Simulation summary

Compound  Symmetry  Theory  Volume [Å³/atom]
Ca2Au9Ga3  C222  DFT (r2SCAN)  19
VCo2Pd  R-3m  DFT (r2SCAN)  12